GaAlAs2 (P3m1), (0001) biaxial strain, ε = -0.75%; PET-OMAD-S+D3(BJ) (machine-learned potential); volume 21.9 Å³/atom